dissociation step cyclo[CH₂CHCHCHCHCH]_ads → C₆H₆_ads + H_ads on the Ni(111) slab | RPBE//rev-vdW-DF2 (remark: not checked against measurements) | ΔE of reaction with adsorbates at infinite separation -0.56 eV
the reaction Ru(CH3)* + O* → Ru(CH2)* + OH* on Ru(0001) | RPBE//rev-vdW-DF2 (remark: this method puts whole depositions too far uphill) | ΔE of reaction with adsorbates at infinite separation 0.89 eV
amorphous SiO2 with 4.1 OH per nm², reaction O-H* + MoCp2H2 → O-MoH(C5H5)2* + H2 (MoCp2H2 = bis(cyclopentadienyl)dihydridomolybdenum) at a full inhibitor layer of (dimethylamino)trimethylsilane (bound by SiMe3(NMe2) + H* → SiC3H9* + C2H7N; 2.8 per nm²), 1.45 nm² cell | HSE06-D3(BJ)//r2SCAN+rVV10 (remark: not checked against measurements; one patch of a glass that a learned potential made; the slab has a lower form) | E(adsorbed products) − E(separated reactants) 1.90 eV | reaction energy from the separated reactants to the separated products 1.74 eV
Si₃₀B₈O₇₂ glass (a borosilicate with cation ratio B:Si = 4:15), reaction Si-O + H2O → Si-OH + H-O of one molecule with one Si-O bond, at one 1.63 Å bond picked as typical, with the attacked Si bonded to 4 O, and the leaving O to 2 Si at an angle of 140° to the bond | rev-vdW-DF2 on r2SCAN+rVV10 geometries (remark: the same calculation in r2SCAN+rVV10 missed its lab check on reaction energies; the glass is a bond-switching model) | ΔE_rxn (vs. free molecule + empty glass, negative = favourable) 0.35 eV